First-principles data

DD-PBE0 on HSE06 geometries gives a vacant Ga site in zinc-blende gallium arsenide (space group F-43m) (charge -1, spin 1, about C3v symmetry, nucleus: As with 3 Ga at 2.43 Å, 3.63 Å from the atom with the most spin) (remark: probably depends on the cell's size; rough, as it's sensitive to the k-mesh) a ⁷⁵As NQCC of -44.7 MHz.